DFT results

With DFT-HSE06, we obtain for the Be_B–Be_B complex in c-BN (charge -1, spin 1/2, about C2v symmetry, nucleus: B with 4 N at 1.55 to 1.58 Å, 3.96 Å from the atom with the most spin, mean of 2 alike) a ¹¹B quadrupolar coupling constant C_Q of -0.27 MHz, a η_EFG of 0.76, a spin density integrated over the atom's Voronoi cell of 0.006 electrons and a p-orbital spin population in the atom's PAW sphere of 0.004 electrons.